Ru(0001), with a full layer of H in fcc hollows, N atom (in C8H25N4Ti, which has no bond to the surface; bonded to H, 2 C and Ti) of reacted Ti(NMe2)4 (turned into C8H25N4Ti (with H from the slab, with no bond to the surface)), coverage 0.99 per nm² by PBEsol ΔSCF on r²SCAN+rVV10 geometries (remark: its lab check passed, but had no case like this; other products may be lower; the hole is probably overscreened in this small cell; a charge-transfer final state, so the main line may lie higher) → core-level N 1s binding energy (from the Fermi level, calibrated to one measured line) 400.79 eV
single Cu adatom on a bilayer of Zn adopting the in-plane lattice of Cu(111) by transition-state theory on RPBE with r²SCAN+rVV10's prefactor (remark: not checked against measurements; the adatom is metastable, as it's lower once it enters or rearranges the surface; the added element's arrangement is assumed; only a scale, as the barrier is under 3 kT) → rate per path of hopping in the easiest direction (25 °C) 5.2e+11 s⁻¹, rate per path of hopping in the easiest direction (100 °C) 7.1e+11 s⁻¹, rate per path of hopping in the easiest direction (250 °C) 1e+12 s⁻¹, rate per path of hopping in the easiest direction (400 °C) 1.2e+12 s⁻¹